First-principles data

| Crystal | Space group | Case | Theory | Remark | Electron band mass [mₑ] |
|---|---|---|---|---|---|
| Na2Mg2CS | P4mm | - | WC | - | 0.16 |
| GaIn2O6Sc | R3 | +2% (0001) biaxial strain, out-of-plane dimension fixed | r2SCAN | - | 0.27 |
| CsInO2 | P6_3/mmc | external pressure of 8 GPa | LDA | - | 0.31 |
| CCl2P2Sr2 | C2/m | -3% (001) biaxial strain, out-of-plane dimension fixed | PBE | - | 2.45 |
| CuCrS2 (copper chromium disulfide) | R-3m | - | PBEsol | doubtful | 0.79 |
| Li2NbO6Ta | R3 | -1% (0001) biaxial strain | PBEsol | doubtful | 1.39 |
| CuAlC2O6 | R-3 | - | PBE | - | 1.39 |
| C5Si4Sn | P3m1 | - | GFN1-xTB (tight binding) | - | 0.75 |